| compound | symmetry | system | functional | number of surviving Al vacancies | number of surviving As vacancies | residual misplaced atom count (interstitial, shifted or anti-site) | number of same-species replacements | final displacement of the primary knock-on atom [Å] |
|---|---|---|---|---|---|---|---|---|
| AlAs | F-43m | As recoil, 144-atom simulation box at 0 K, one trajectory at recoil energy 14.3 eV, 4 bonded Al neighbours, knock-on along [1 0.08 0.09] at 55° to the direction towards one of them, Al atom 4.5 Å forward along the recoil axis and 1.5 Å off it | r2SCAN molecular dynamics | 0.00 | 1 | 2 | 0.00 | 4.9 |